With GFN1-xTB (tight binding), we obtain for Ge$_3$Si in P$\bar{4}$m2 (ε$_{biax}$ = -3% in the (100) plane) a lowest zone-centre optic mode frequency (negative when imaginary) of 64.64 cm⁻¹.